Computed values

CsCl-type RuSi (Pm-3m)
functional: DFT-PBEsol
lattice constant a: 2.910 angstrom
experimental value: a = 2.909 Å (CsCl type)

2H-AlN, zinc replacing aluminum neighboring a vacant nitrogen site, in its lowest form at each charge
functional: DFT-HSE06
remark: not checked against measurements
(0/+1) donor level above the valence band: 1.44 eV
pressure coefficient of the (+1/0) charge transition level with respect to the valence band edge: -29 meV/GPa
pressure derivative of the (+1/0) level depth below the conduction-band minimum: 73 meV/GPa